{"compound": "chalcopyrite BeCN2", "space_group": "I-42d", "method": "DFT (r2SCAN)", "density [g/cm³]": 3.34, "cohesive energy [eV/atom]": 5.71}
{"compound": "ZnCuNi", "space_group": "C2/m", "method": "DFT (r2SCAN)", "density [g/cm³]": 8.97, "cohesive energy [eV/atom]": 3.46, "states at Fermi level [per eV per atom]": 0.37}
{"compound": "Ir2W", "space_group": "P21/m", "method": "DFT (LDA)", "density [g/cm³]": 22.14, "states at Fermi level [per eV per atom]": 0.42}
{"compound": "Zr3ThSb", "space_group": "Cmcm", "method": "r²SCAN+rVV10", "density [g/cm³]": 8.00, "energy above competing phases [meV/atom]": 58, "cohesive energy [eV/atom]": 5.85, "states at Fermi level [per eV per atom]": 0.97}
{"compound": "CuAlCl4", "space_group": "I-4", "method": "r²SCAN+rVV10", "density [g/cm³]": 2.76, "energy above competing phases [meV/atom]": 7, "cohesive energy [eV/atom]": 3.63}
{"compound": "WO2Br2 (tungsten dibromide dioxide)", "space_group": "Pmc21", "method": "r²SCAN+D4", "density [g/cm³]": 5.00, "energy above competing phases [meV/atom]": 14}
{"compound": "Fe4MgLiP4", "space_group": "Cmmm", "method": "DFT-PBE", "density [g/cm³]": 4.88, "energy above competing phases [meV/atom]": 19, "cohesive energy [eV/atom]": 4.29, "states at Fermi level [per eV per atom]": 0.76}
{"compound": "RbNbO3 (rubidium niobate)", "space_group": "P4mm", "method": "r²SCAN+rVV10", "density [g/cm³]": 5.54, "energy above competing phases [meV/atom]": -56, "cohesive energy [eV/atom]": 5.99}
{"compound": "BaTaO2N (barium tantalum oxynitride)", "space_group": "P4/mmm", "method": "r²SCAN+rVV10", "density [g/cm³]": 8.83, "cohesive energy [eV/atom]": 6.87}
{"compound": "PtRb2H6", "space_group": "P63mc", "method": "DFT (r2SCAN)", "density [g/cm³]": 4.22, "energy above competing phases [meV/atom]": 19, "cohesive energy [eV/atom]": 2.81}
{"compound": "InRh3Ba2", "space_group": "R-3m", "method": "DFT (r2SCAN)", "density [g/cm³]": 8.78, "cohesive energy [eV/atom]": 4.13, "states at Fermi level [per eV per atom]": 0.389}
{"compound": "Tb2Al3C3H2", "space_group": "R3m", "method": "DFT (r2SCAN)", "density [g/cm³]": 5.95, "states at Fermi level [per eV per atom]": 0.198}
{"compound": "PbTeO3", "space_group": "I4mm", "method": "rev-vdW-DF2", "density [g/cm³]": 6.65, "energy above competing phases [meV/atom]": 155, "measured": "PbTeO3 (plumbotellurite, α, orthorhombic): density 7.2 g/cm³"}
{"compound": "CaRb2H4", "space_group": "I4/mmm", "method": "DFT (r2SCAN)", "density [g/cm³]": 2.40, "energy above competing phases [meV/atom]": 4, "cohesive energy [eV/atom]": 2.28}
{"compound": "PbGeS2", "space_group": "P21/m", "method": "vdW-DF3-opt2", "density [g/cm³]": 6.07, "energy above competing phases [meV/atom]": 51}
{"compound": "cubic tungsten carbide", "method": "r²SCAN+rVV10", "density [g/cm³]": 15.73, "energy above competing phases [meV/atom]": 495, "cohesive energy [eV/atom]": 7.76, "states at Fermi level [per eV per atom]": 0.49, "measured": "WC (P-6m2): density 15.8 g/cm³ (ceramic, sintered), cohesive energy 8.15 eV per atom"}
{"compound": "Pt2Ba2H", "space_group": "Pmmn", "method": "DFT (r2SCAN)", "density [g/cm³]": 8.21, "energy above competing phases [meV/atom]": 29, "cohesive energy [eV/atom]": 4.35, "states at Fermi level [per eV per atom]": 0.34}
{"compound": "Sn3Ir3YLa2", "space_group": "Amm2", "method": "DFT-PBE", "density [g/cm³]": 10.54, "energy above competing phases [meV/atom]": 8, "cohesive energy [eV/atom]": 5.71, "states at Fermi level [per eV per atom]": 0.71}
{"compound": "Pt2Ir2Th3Ba", "space_group": "Pmmn", "method": "r²SCAN+rVV10", "density [g/cm³]": 13.48, "energy above competing phases [meV/atom]": 19, "cohesive energy [eV/atom]": 7.16, "states at Fermi level [per eV per atom]": 0.70}
{"compound": "FeAsO4 (ferric arsenate)", "space_group": "P-1", "method": "r²SCAN+U", "density [g/cm³]": 4.01, "measured": "FeAsO4 (monoclinic, P21/c): density 4.32 g/cm³ (single crystal, specific gravity)"}
{"compound": "YLa3", "space_group": "Pm-3m", "method": "DFT-PBE", "density [g/cm³]": 5.84, "energy above competing phases [meV/atom]": 13, "cohesive energy [eV/atom]": 4.21, "states at Fermi level [per eV per atom]": 1.49}
{"compound": "TiMgO2", "space_group": "P63/mmc", "method": "DFT (r2SCAN)", "density [g/cm³]": 4.63, "energy above competing phases [meV/atom]": 53, "cohesive energy [eV/atom]": 5.85}
{"compound": "gamma-copper iodide", "space_group": "F-43m", "method": "r²SCAN+D4", "density [g/cm³]": 5.88, "energy above competing phases [meV/atom]": 25, "measured": "density 5.68 g/cm³ (marshite, γ, sphalerite type)"}
{"compound": "rock-salt CaTe", "space_group": "Fm-3m", "method": "r²SCAN+rVV10", "density [g/cm³]": 4.35, "cohesive energy [eV/atom]": 4.29, "measured": "density 4.33 g/cm³ (B1), cohesive energy 662 kJ/mol (heats of formation)"}
{"compound": "Lu2Ru2Al", "space_group": "C2/c", "method": "BEEF-vdW", "density [g/cm³]": 9.73, "states at Fermi level [per eV per atom]": 0.76}
{"compound": "InNi4La", "space_group": "F-43m", "method": "DFT (r2SCAN)", "density [g/cm³]": 8.92, "energy above competing phases [meV/atom]": 45, "cohesive energy [eV/atom]": 4.42, "states at Fermi level [per eV per atom]": 0.51}
{"compound": "CsSr4Ge5", "space_group": "Cmcm", "method": "DFT-PBE", "density [g/cm³]": 4.41, "energy above competing phases [meV/atom]": 30, "cohesive energy [eV/atom]": 3.10, "states at Fermi level [per eV per atom]": 0.36}
{"compound": "half-Heusler PbAuLu", "method": "r²SCAN+rVV10", "density [g/cm³]": 12.95, "cohesive energy [eV/atom]": 4.54, "states at Fermi level [per eV per atom]": 0.057}
{"compound": "InCdCu4", "space_group": "F-43m", "method": "DFT (r2SCAN)", "density [g/cm³]": 9.21, "energy above competing phases [meV/atom]": 0, "cohesive energy [eV/atom]": 3.20, "states at Fermi level [per eV per atom]": 0.39}
{"compound": "Cu3AcLu2Si3", "space_group": "P-6m2", "method": "DFT (r2SCAN)", "density [g/cm³]": 8.22, "energy above competing phases [meV/atom]": -2, "cohesive energy [eV/atom]": 4.86, "states at Fermi level [per eV per atom]": 0.29}
{"compound": "LiVO3·H2O", "space_group": "P21", "method": "DFT (r2SCAN)", "density [g/cm³]": 2.64, "energy above competing phases [meV/atom]": 32, "cohesive energy [eV/atom]": 4.73}
{"compound": "CsPbZrF7", "space_group": "Cmcm", "method": "DFT (r2SCAN)", "density [g/cm³]": 4.92, "energy above competing phases [meV/atom]": 14, "cohesive energy [eV/atom]": 4.98}